Computed values

Within r²SCAN, Ag2IrCl2F4 (No. 2) is found to have a θCW of 1.3 K.